We ran rev-vdW-DF2 on the reaction Ta(NH)I2* → TaI2* + NH* on N-terminated ε-TaN(10-11) (remark: the saddle has no imaginary mode on a rigid slab) and found that its Ta-N bond length in the transition state (breaking bond) is 3.21 Å, its net charge on the adsorbate at the saddle point (Bader partitioning) is -0.60 e and its zero-point vibrational energy correction to the forward reaction barrier is -0.01 eV.